{"compound": "beta-Si3N4", "space_group": "P63/m", "system": "vacancy of Si, charge -1, spin 1/2, about C1 symmetry, nucleus: N with 2 Si at 1.69 Å, with the most spin", "method": "HSE06", "¹⁴N isotropic hyperfine coupling constant [MHz]": 33.0, "¹⁴N dipolar HFCC A_dip (A∥ = A_iso + 2A_dip) [MHz]": 36.9, "e²Qq/h (¹⁴N) [MHz]": 5.43, "asymmetry parameter of the electric-field-gradient (EFG) tensor": 0.60, "local spin population from Voronoi analysis [electrons]": 0.797, "site-projected net spin of s character (PAW sphere) [electrons]": 0.022}
{"compound": "amorphous Al₂O₃ with a surface OH density of 7.2 nm⁻²", "system": "C atom (bonded to 3 H and C) of intact adsorbed acetic acid, at a coverage of 0.90/nm²", "method": "PBEsol ΔSCF on r²SCAN+rVV10 geometries", "remark": "one small patch, and a learned potential made the glass; the surface is metastable, as it has a lower form", "EB(C 1s) (adsorbate-free surface E_vac = 0, calibrated to one experimental line) [eV]": 291.12}